{"compound": "Bi₂ILaO₄", "space_group": "P4/mmm, #123", "method": "DFT-r2SCAN", "computed Eg [eV]": 1.59}
{"compound": "As₂₄Cd₁₁Tc", "space_group": "C222, #21", "method": "r²SCANh", "computed Eg [eV]": 0.26}